Simulation summary

According to r2SCAN, the carbon interstitial in MoPd12 (Im-3) (remark: in a cell of 13 atoms) has an E_bind (single C interstitial) of -0.90 eV and a relaxation volume of one C interstitial of 9.7 Å^3.
According to the study of adsorption in HSE06+D4 (starting from r2SCAN+rVV10's structures), the (001) surface plane of zirconium trichloride (C2/m) has an E_ads of CO (HSE06+D4) of -0.09 eV.
According to the study of a defect in HSE06 (with r2SCAN's lattice and size correction), a technetium atom occupying a niobium lattice site in fergusonite yttrium niobate has a donor level below the CBM (HSE06) of 2.88 eV, a HSE06 defect acceptor level above the VBM of 3.52 eV and a depth of the deepest CTL from the closest band edge (HSE06 hybrid functional) of 2.44 eV.
At the r2SCAN level, MgV2Ru3 (P4/mmm) shows an elastic shear modulus of 111 GPa and an E of 280 GPa.
According to HSE06, MgNi7C32O32 (R3) has a calculated bandgap energy of 0.0 eV.
At the r2SCAN level, ZrTi2Ni9 (R-3m) shows a formation energy from the elements of -0.4 eV/atom.
According to r2SCAN, the (01-12) surface of TlAu31S16 (R-3m) has a surface energy σ of 0.4 J/m2.
At the r2SCAN level, ScSb2 (I4/mcm) shows a volume of 25 A^3/atom.
At the r2SCAN level, the (112) surface plane of KNaPrNbO5 (P4/nmm) shows a surface energy σ of 0.7 J/m2.
At the r2SCAN level, Bi6IrO12 (R-3) shows an elastic shear modulus of 26 GPa and an E of 71 GPa.
At the r2SCAN level, the boron interstitial in Zr6As2O (C2/m) shows an E_bind (single B interstitial) of 1.37 eV, a relaxation volume of one B interstitial of 8.0 Å^3 and a change in total magnetic moment of the cell on adding one B atom of 0.00 μ_B.
At the r2SCAN level, the (110) surface plane of K2Mg2ZnO4 (C2/c) shows a surface energy σ of 0.7 J/m2.